tetragonal Ca3BN3 [No. 123], neutral Va_Ca center (6-fold site), 28-atom cell
functional: r²SCAN
remark: doubtful
net spin magnetic moment per cell: 2 μ_B

trigonal Sn3N4 [No. 159], Bi_Sn center (site 1 of 2), 1 in 12
functional: r²SCAN
remark: doubtful
net spin magnetic moment per cell: 0.489 μ_B
maximum atom-resolved spin moment: 0.117 μ_B

hexagonal CdZn2O3 [No. 186], P_O center (next to 3 Cd and 1 Zn), 1 in 18
functional: r²SCAN
net spin magnetic moment per cell: 1.094 μ_B
maximum atom-resolved spin moment: 0.327 μ_B

inverse spinel Mg2SnO4 [Imma], Al substituting for Sn, 1 in 4
functional: LDA
net spin magnetic moment per cell: 1 μ_B
maximum atom-resolved spin moment: 0.225 μ_B

Ga2AlN3 [P3m1], neutral Ga vacancy (site 1 of 2), 24-atom cell
functional: LDA
remark: doubtful: the moment doesn't fit the electron count, so bands are partly filled on this k-mesh
net spin magnetic moment per cell: 1.821 μ_B
maximum atom-resolved spin moment: 0.188 μ_B

GeCrTe3, neutral Te_Cr center in a sheet, 30-atom cell
functional: GGA-PBEsol
net spin magnetic moment per cell: 14 μ_B
maximum atom-resolved spin moment: 2.683 μ_B

cubic Co3O4, neutral H_i center, 28-atom cell
functional: r²SCAN
net spin magnetic moment per cell: 0.953 μ_B
maximum atom-resolved spin moment: 2.287 μ_B

tetragonal ordered PbZr0.5Ti0.5O3 [No. 107], F_O center (site 2 of 3), 1 in 18
functional: HSE
remark: doubtful
net spin magnetic moment per cell: 0.250 μ_B
maximum atom-resolved spin moment: 0.213 μ_B

trigonal MgZn2O3 [No. 156], Au_Mg center, under +0.75% of biaxial strain in the (0001) plane ({111} on the underlying cubic axes), 1 in 4
functional: WC
net spin magnetic moment per cell: 1 μ_B
maximum atom-resolved spin moment: 0.363 μ_B

Mo4SSe7 [P3m1], neutral Mo vacancy (site 3 of 4), 36-atom cell
functional: PBE+D3(BJ)
remark: doubtful: the moment doesn't fit the electron count, so bands are partly filled on this k-mesh
net spin magnetic moment per cell: 0.740 μ_B
maximum atom-resolved spin moment: 0.124 μ_B

monoclinic LaY2LuO6 [No. 6], neutral Va_Y center (4-fold site), 30-atom cell
functional: r2SCAN+rVV10
net spin magnetic moment per cell: 3 μ_B
maximum atom-resolved spin moment: 0.565 μ_B

trigonal ordered InTe0.25Se0.25S0.5 [No. 156], As_Se center, 1 in 4
functional: PBE+D3(BJ)
remark: doubtful: the moment doesn't fit the electron count, so bands are partly filled on this k-mesh
net spin magnetic moment per cell: 0.555 μ_B
maximum atom-resolved spin moment: 0.054 μ_B